amorphous Al2O3 with 7.2 OH per 100 Å² of surface, reaction [C5HF6O2]* + Mo(CO)6 → [C5HF6O2]Mo(CO)5* + CO at a full inhibitor layer of hexafluoroacetylacetone (enol) (bound by Hhfac + OH* → C5HO2F6* + H2O; 2.7 per nm²), 1.11 nm² surface unit cell by optB88-vdW//r2SCAN+rVV10 (remark: not checked against measurements; one patch of a glass that a learned potential made; the slab has a lower form) => reaction energy to the adsorbed products, relative to the separated reactants 0.66 eV, overall reaction energy, separated reactants to separated products 0.87 eV